TaW<sub>4</sub>Si<sub>10</sub> [I4/mmm], Re replacing W (Re<sub>W</sub>) (site 1 of 2), 25% Re; DFT (PBEsol); electronic DOS in a window of about ±0.4 eV centered on the Fermi energy: 0.233 states/eV per atom
Zr<sub>2</sub>Ta<sub>3</sub>Ge<sub>4</sub> [P2<sub>1</sub>/c]; BEEF-vdW (remark: doubtful: it includes the strain energy of another functional's geometry); ΔH<sub>f</sub>: -0.57 eV atom⁻¹